reaction Ir(C2H4)2Cp(g) + 16/5 N2H4(g) → Ir(s) + 32/5 HCN(g) + 9/2 H2(g) + 13/5 CH4(g) by ωB97M(2) with measured sublimation enthalpies (remark: the same calculation in ωB97M-V missed its lab check) => reaction enthalpy at 298 K 2.07 eV
reaction MoCp2Cl2(g) + 5/4 H2O(g) → Mo(s) + 7/4 CpH(g) + 5/4 CO(g) + 2 HCl(g) by CCSD(T) with measured sublimation enthalpies => reaction enthalpy at 298 K 2.14 eV